Calculated properties

Task: estimate the r2SCAN-D4/SMD//B3LYP-D4 result for the aqueous hydrolysis of the silicon model compound Si(SiH3)F2-SiH3 at the Si-Si bond (no explicit water beyond the model, etchant concentration 1 mol·L⁻¹, direct mechanism, no adduct formed) (remark: this method missed its lab check; the change with temperature is unreliable).
Answer: log10 of the Eyring rate per bond in s⁻¹ (80 °C, in pure water) -7.4 and log10 of the Eyring rate per bond in s⁻¹ (160 °C, in pure water) -4.5

Task: estimate the r2SCAN-D4/SMD//B3LYP-D4 result for Ge-Si bond oxidation in an aqueous medium with H2SO5 as the oxidizing agent (SiGe represented by a GeH(SiH3)2-SiH3 cluster) (3 extra waters included explicitly, relative to the preassociated etchant at 1 M, single-step oxidation path) (remark: this method missed its lab check; the change with temperature is unreliable; ωB97M-V's barriers for Ge and SiGe are far above those from measured etch rates).
Answer: log10 of the Eyring rate per bond in s⁻¹ (80 °C, 1 mol/L of preassociated etchant) 0.4 and log10 of the Eyring rate per bond in s⁻¹ (130 °C, 1 mol/L of preassociated etchant) 0.9

Q: What does ωB97X-D3(BJ) give for the homogeneous gas-phase protolytic reaction between NbHCl4 and H2 producing NbH2Cl3 and HCl?
A: The Nb-H distance (new bond in the first product) is 1.72 Å, the Nb-H Mayer bond order (new bond in the first product) is 0.94, the Hirshfeld charge on the Nb in the first product is 0.67 e, the H-Cl distance (new bond in the second product) is 1.28 Å and the H-Cl Mayer bond order (new bond in the second product) is 0.99.

Task: estimate the RPBE on r2SCAN geometries result for the point defect Ru_{Al} in cubic Mo3Al (Pm-3n, no. 223) (remark: not checked against measurements).
Answer: solution energy (against bulk Ru and bulk Al) 1.53 eV

Task: estimate the r2SCAN meta-GGA result for the bound S–vacancy pair, with the vacancy on the Si site, in hexagonal Ti5Si3 (P63/mcm, no. 193) (remark: not checked against measurements).
Answer: log10 of the vacancies per host atom needed to trap half of the S (100 °C) -25.6, log10 of the vacancies per host atom needed to trap half of the S (400 °C) -14.8 and log10 of the vacancies per host atom needed to trap half of the S (800 °C) -9.7

Q: What does rev-vdW-DF2 give for RuOF4 adsorbed on F-precovered Ru(0001) with 11.8 F atoms per nm² (A = 1.02 nm²) (remark: this method missed its lab check on clean surfaces; it binds differently on the clean surface)?
A: The change in adsorption energy from the clean surface (positive if weaker) is 4.36 eV.

Task: estimate the r2SCAN meta-GGA result for B on Ge's site next to N on Ge's site in diamond-cubic Ge (Fd-3m) (at the measured lattice, charge 0, C3v symmetry).
Answer: mean distance from N to 3 Ge neighbours (for the defect's N, 64-site cell, one k-point) 1.964 Å, mean distance from B to 3 Ge neighbours (for the defect's B, 64-site cell, one k-point) 2.076 Å and net spin moment 0 μB

Q: What does rev-vdW-DF2 give for the reaction AlH(N(CH3)3)* → Al(N(CH3)3)* + H* on Al/Cu-terminated η2-CuAl(001) (axes b < c < a) (remark: this method missed its lab check)?
A: The activation barrier from the adsorbed reactant is 0.65 eV.